First-principles data

At the GGA-PBE level, NiGe in Pm3̄m, No. 221 shows a theoretical band gap of 0.00 eV.

According to r²SCAN, SnGe₂ in P6̄m2, No. 187 (+2% biaxial strain in the (0001) plane) has a theoretical band gap of 0.00 eV.

At the r²SCAN level, GaInO₃ in R32, No. 155 shows a theoretical band gap of 2.36 eV. In experiments on GaInO3 (β-Ga2O3 type, C2/m), the band gap is 3.3 eV (approximate).

According to GW (G0W0 from PBE), NaCl-type RbBr has a theoretical band gap of 6.78 eV. Experiment gives it a band gap of 7.4 eV (rocksalt).